DFT results

- Pt(P) alloy at 800 K: r2SCAN meta-GGA most negative segregation energy -2.202 eV, volume change per solute atom 1.052 Å³